DFT results

α-PdSn2 was studied in DFT-LDA, where its total magnetic moment per atom equals 0.0 μB per atom. Pt3Bi4Te2 (P2_1) was studied in r2SCAN+rVV10, where its formation energy from the elements equals -0.3 eV/atom. Within r2SCAN meta-GGA, neutral V_Rh in ScRhSi2 (Pnma) is found to have a change in total supercell magnetisation on introducing a vacancy of 0.00 Bohr magnetons. Within r2SCAN meta-GGA, W8Mo (I4/mmm) is found to have a total magnetic moment per atom of 0.0 μB per atom. The (211) surface of HfZrRu2 (Fm-3m) was studied in r2SCAN meta-GGA, where its surface energy γ equals 2.6 J/m2. the (110) cubic Cs2AgBiCl6 surface was studied in r2SCAN+rVV10, where its surface energy γ equals 0.3 J/m2. Within HSE06 with spin-orbit coupling where it matters, averaged at 300 K, over all directions, SrMg2As2 (P-3m1) is found to have a HSE06 mean hole effective mass mh* of 0.59 m0. PdAl2 (Fm-3m) was studied in r2SCAN, harmonic, where its min ω_opt(Γ) (r2SCAN, < 0 if imaginary) equals 241 cm^-1, its r2SCAN maximum zone-center phonon frequency without the nonanalytic correction equals 279 cm^-1, its DFT (r2SCAN) frequency of the lowest-lying period-doubling lattice mode (imaginary taken as negative) equals 87 cm^-1, its wavenumber of the largest imaginary mode at the r²SCAN level (written as negative, 0 if absent) equals 0 cm^-1, its highest lattice vibrational frequency from the r2SCAN meta-GGA equals 312 cm^-1 and its average phonon frequency ⟨ω⟩ calculated with r2SCAN equals 207 cm^-1.